Calculated properties

r2SCAN gives EuRu2Ge2 [No. 70] a maximum local moment m_max of 6.80 μ_B, a saturation magnetization of 0.81 T, a magnitude of the spin polarisation P at the Fermi energy of 69 % and an energetic preference for ferromagnetism over the lowest-lying alternative ordering of 8 meV per magnetic atom. r2SCAN+U gives BaLa2Ni2O6 [No. 139] a maximum local moment m_max of 1.56 μ_B, a saturation magnetization of 0.00 T and an energetic preference for ferromagnetism over the lowest-lying alternative ordering of -74 meV per magnetic atom. r2SCAN predicts that La3Ce4Th4 [No. 139] has a maximum local moment m_max of 1.07 μ_B, a saturation magnetization of 0.00 T, a magnitude of the spin polarisation P at the Fermi energy of 0.0 % and an energetic preference for ferromagnetism over the lowest-lying alternative ordering of -19 meV per magnetic atom. r2SCAN predicts that GdMg2Au3 [P-3m1] has a maximum local moment m_max of 7.14 μ_B, a saturation magnetization of 0.73 T, a magnitude of the spin polarisation P at the Fermi energy of 21 % and an energetic preference for ferromagnetism over the lowest-lying alternative ordering of 1 meV per magnetic atom. r2SCAN+rVV10 predicts that Cs8Co2S5I3 [No. 8] has a maximum local moment m_max of 2.30 μ_B, a saturation magnetization of 0.02 T and an energetic preference for ferromagnetism over the lowest-lying alternative ordering of -74 meV per magnetic atom. PBEsol gives Ba4Mn2Nb2O11 [No. 139] a maximum local moment m_max of 3.66 μ_B, a saturation magnetization of 0.00 T and an energetic preference for ferromagnetism over the lowest-lying alternative ordering of -43 meV per magnetic atom. r2SCAN+U+rVV10 gives W3Mo2Cl15 [R-3] a maximum local moment m_max of 2.13 μ_B and a saturation magnetization of 0.00 T. r2SCAN gives NaMnH3 [C2/m] a maximum local moment m_max of 3.55 μ_B, a saturation magnetization of 0.00 T and an energetic preference for ferromagnetism over the lowest-lying alternative ordering of -66 meV per magnetic atom.